Computed values

[r²SCAN] an extra Li atom in amorphous Si4O5N2, charge +1, mean over cells' lowest sites (remark: a learned potential made the glass): Bader partial charge of lithium = 0.93 e, M_tot = 0 Bohr magnetons
[r²SCAN] interstitial Li atom in fluorinated silicate glass (SiOF) containing 7% F, charge +1, mean over cells (remark: the glass is a bond-switching model): Bader charge of Li in the initial-state minimum before the hop = 0.93 e, total spin magnetic moment at the initial NEB endpoint = 0 Bohr magnetons, minimum Li–neighbour separation at the beginning of the migration path = 1.94 Å, network deformation energy of the glass in the initial configuration of the diffusion hop = 0.49 eV
[r²SCAN] single interstitial Li atom in a-Al2O3, charge +1, mean over cells (remark: a learned potential made the glass): Li Bader charge, transition-state configuration of migration = 0.88 e, total spin moment at the transition state (TS) of the hop = 0 Bohr magnetons, closest-atom distance from Li in the transition-state configuration for migration = 1.75 Å, saddle-point strain energy of the amorphous network during migration = 1.27 eV
[r²SCAN] single interstitial Li atom in a-CaMgSi2O6, charge +1, mean over cells (remark: a learned potential made the glass): Bader charge of Li in the initial-state minimum before the hop = 0.91 e, total spin magnetic moment at the initial NEB endpoint = 0 Bohr magnetons, minimum Li–neighbour separation at the beginning of the migration path = 1.95 Å, network deformation energy of the glass in the initial configuration of the diffusion hop = 0.92 eV
[r²SCAN] wurtzite ZnO, pair made of Zn-site Li and Zn-site Al, charge 0, atom: Li with 4 O at 1.94 to 2.10 Å, part of the defect: ground-state Bader charge of Li = 0.86 e
[r²SCAN] an extra Li atom in amorphous Zn2SiO4, charge +1, mean over cells (remark: a learned potential made the glass): Bader charge of Li in the initial-state minimum before the hop = 0.90 e, total spin magnetic moment at the initial NEB endpoint = 0 Bohr magnetons, minimum Li–neighbour separation at the beginning of the migration path = 1.89 Å, network deformation energy of the glass in the initial configuration of the diffusion hop = 0.79 eV
[r²SCAN] titanium aluminum nitride TiAlN2 [I4_1/amd], Li interstitial, an ordered alloy: partial charge on lithium from Bader analysis = 0.78 e, Li magnetic moment = 0.0 Bohr magnetons, trace of the relaxation volume tensor = 8.8 Å3, closest Li-N contact = 1.78 Å, closest Li-Ti contact = 2.04 Å, closest Li-Al contact = 2.06 Å
[r²SCAN] extra Li atom in porous OSG (SiCOH) with CH3:Si = 2:3, charge 0, mean over cells (remark: the glass is a bond-switching model): Li Bader charge, transition-state configuration of migration = 0.35 e, total spin moment at the transition state (TS) of the hop = 1 Bohr magnetons, closest-atom distance from Li in the transition-state configuration for migration = 2.01 Å, saddle-point strain energy of the amorphous network during migration = 0.24 eV
[r2SCAN (VASP)] GaP [F-43m], interstitial Li at the antiphase boundary on (110), after sliding sideways from the ideal structure, charge +1: net atomic charge of Li from Bader analysis, lowest-energy site in the fault = 0.9 e, closest lithium–phosphorus contact at the energetically preferred site inside the fault = 2.385 Å, Bader charge on Li in the bulk-like region far from the fault = 0.9 e, minimum Li–P distance far from the fault plane = 2.393 Å
[r²SCAN] titanium nitride TiN [Fm-3m], diffusion of interstitial Li: lithium Bader net charge in the minimum-energy state = 0.79 e, magnetic moment of Li in the lowest-energy state = 0.0 Bohr magnetons, relaxation volume in the lowest-energy state = 8.1 Å3, nearest lithium-nitrogen separation in the lowest-energy state = 1.82 Å, nearest lithium-titanium separation in the lowest-energy state = 2.09 Å
[r2SCAN+rVV10] Li adatom on a free-standing 1T-SnS2 monolayer containing a single top-layer S vacancy, where it lands from below: Bader partial charge of lithium = 0.91 e, atomic moment of lithium by Hirshfeld analysis = 0.01 Bohr magnetons, M_tot = 1 Bohr magnetons, shortest Li–S distance d_min = 2.37 Å
[r²SCAN] low-density amorphous SiO2 with a single Li interstitial, charge +1, mean over cells' lowest sites (remark: the glass is a bond-switching model): Bader partial charge of lithium = 0.92 e, M_tot = 0 Bohr magnetons
[r²SCAN] an extra Li atom in amorphous Zr2Al2O7, charge +1, mean over cells (remark: a learned potential made the glass): Bader charge of Li in the initial-state minimum before the hop = 0.89 e, total spin magnetic moment at the initial NEB endpoint = 0 Bohr magnetons, minimum Li–neighbour separation at the beginning of the migration path = 1.89 Å, network deformation energy of the glass in the initial configuration of the diffusion hop = 0.74 eV
[r2SCAN+rVV10] lone lithium atom on a free-standing one-layer 1H-MoSe2 membrane with one missing Se atom in the top face, where it lands from above: Bader partial charge of lithium = 0.91 e, atomic moment of lithium by Hirshfeld analysis = 0.02 Bohr magnetons, M_tot = 1 Bohr magnetons, shortest Li–Mo distance d_min = 2.92 Å
[r2SCAN (VASP)] Al [Fm-3m], Al-site Li at the (111) ISF: Bader charge of Li at the site nearest the fault plane = 0.8 e, d_min(Li–Al) at the site closest to the fault plane = 2.820 Å, off-center displacement of Li at the site closest to the fault plane = 0.02 Å, Bader charge on Li in the bulk-like region far from the fault = 0.8 e, minimum Li–Al distance far from the fault plane = 2.810 Å, Li off-site displacement (far from the fault plane) = 0.00 Å
[r2SCAN+rVV10] one Li atom on free-standing monolayer 1T-HfSe2 with two Se vacancies, one in each face and as close as they can be, where it lands: Bader partial charge of lithium = 0.89 e, atomic moment of lithium by Hirshfeld analysis = 0.02 Bohr magnetons, M_tot = 1 Bohr magnetons, shortest Li–Se distance d_min = 2.51 Å, shortest Li–Hf distance d_min = 3.19 Å
[r2SCAN+rVV10] one Li atom on free-standing monolayer 1H-WSe2 with O in place of one Se of the upper face, where it lands from above: Bader partial charge of lithium = 0.92 e, shortest Li–O distance d_min = 1.83 Å, shortest Li–Se distance d_min = 2.67 Å, shortest Li–W distance d_min = 2.85 Å
[r2SCAN+rVV10] one Li atom on free-standing pristine monolayer 1H-MoS2, where it lands: Bader partial charge of lithium = 0.91 e, shortest Li–S distance d_min = 2.39 Å, shortest Li–Mo distance d_min = 3.04 Å
[r2SCAN+rVV10] free-standing h-BN monolayer with one six-membered ring removed, plus one Li adatom, where it lands: Bader partial charge of lithium = 0.91 e, atomic moment of lithium by Hirshfeld analysis = 0.12 Bohr magnetons, M_tot = 1 Bohr magnetons, shortest Li–N distance d_min = 2.04 Å, shortest Li–B distance d_min = 2.31 Å
[r²SCAN] GaN [P63mc], interstitial Li at the prismatic stacking fault on (11-20), with a shift of 1/2[1-101], charge +1: net atomic charge of Li from Bader analysis, lowest-energy site in the fault = 0.88 e, d_min(Li–X) at the minimum-energy site in the fault, X = any neighbouring atom = 2.038 Å, Bader charge on Li in the bulk-like region far from the fault = 0.85 e, distance between Li and its closest neighboring atom, far from the fault = 1.945 Å
[r²SCAN] interstitial Li atom in amorphous hydrogenated silicon nitride, a-SiN:H, containing 20 at.% H, charge +1, mean over cells (remark: the glass is a bond-switching model): Li Bader charge, transition-state configuration of migration = 0.89 e, total spin moment at the transition state (TS) of the hop = 0 Bohr magnetons, closest-atom distance from Li in the transition-state configuration for migration = 1.94 Å, saddle-point strain energy of the amorphous network during migration = 0.66 eV
[r²SCAN] single interstitial Li atom in a-Ru50Ta50, relaxed from the largest voids, mean over sites (remark: a learned potential made the glass): atoms-in-molecules (AIM) charge on Li at the saddle of the easiest diffusion jump = 0.80 e, V_Bader(Li) at the lowest-barrier saddle point = 2.7 Å3, local magnetic moment of Li at the transition state of the lowest-barrier jump = 0.0 Bohr magnetons, closest-atom distance from Li at the transition state of the lowest-barrier diffusion hop = 2.28 Å
[r2SCAN+rVV10] Li adatom on a free-standing 1T-PtSe2 monolayer containing a single top-layer Se vacancy, where it lands from above: Bader partial charge of lithium = 0.91 e, atomic moment of lithium by Hirshfeld analysis = 0.02 Bohr magnetons, M_tot = 1 Bohr magnetons, shortest Li–Pt distance d_min = 2.62 Å